- tetragonal Ba4SrCa3Bi4 (I-42m, no. 121): PBEsol bulk modulus B 26 GPa
- monoclinic Pt2Ni2Cu5Al (C2, no. 5): PBEsol bulk modulus B 198 GPa
- monoclinic InGa3Se4 (P2/m, no. 10): rVV10 bulk modulus B 30 GPa
- monoclinic Pt5Ge2 (C2/c, no. 15): PET-MAD-S 1.6 (machine-learned potential) (remark: doubtful) bulk modulus B 197 GPa